r²SCAN-D4/SMD//B3LYP-D4 with 12 explicit outer waters run on the aqueous equilibrium [Co(SO4)(H2O)5]⁺ ⇌ [Co(SO4)(OH)(H2O)4] + H⁺, ligand, in any protonation state: sulfate (remark: the same calculation in ωB97M-V/SMD missed its lab check; the method's mean absolute error on like measurements is 2.6 log units) finished: negative base-10 logarithm of the acid dissociation constant at 25 °C = 3.0
LC-ωPBE-D3(BJ)/SMD//B3LYP-D4 with no outer waters and a literature proton hydration energy run on aqueous-phase reaction Zr(HPO4)(H2PO4)(OH)(H2O)4 → Zr(HPO4)2(OH)(H2O)2⁻ + 2 H2O + H⁺, ligand, in any protonation state: phosphate (remark: the same calculation in ωB97M-V/SMD missed its lab check; the method's mean absolute error on like measurements is 4.1 log units) finished: negative base-10 logarithm of the acid dissociation constant at 25 °C = 0.2
ωB97M-V/SMD//B3LYP-D4 with 12 explicit outer waters run on the aqueous equilibrium [Co(C2HO4)(H2O)5]²⁺ ⇌ [Co(C2O4)(H2O)4]⁺ + H2O + H⁺, ligand, in any protonation state: oxalate (remark: this method missed its lab check; the method's mean absolute error on like measurements is 1.6 log units; a structure keeps a stray imaginary mode) finished: negative base-10 logarithm of the acid dissociation constant at 25 °C = -6.1, standard Gibbs free energy of reaction at 25 °C = -34.6 kJ mol⁻¹
ωB97M-V/SMD//B3LYP-D4 with no outer waters and a literature proton hydration energy run on solution-phase equilibrium [Zr(C2O4)(H2O)6]²⁺ ⇌ [Zr(C2O4)(OH)(H2O)4]⁺ + H⁺ + H2O (solvent: water), ligand, in any protonation state: oxalate (remark: this method missed its lab check; the method's mean absolute error on like measurements is 4.1 log units) finished: negative base-10 logarithm of the acid dissociation constant at 25 °C = -5.9, standard Gibbs free energy of reaction at 25 °C = -33.7 kJ mol⁻¹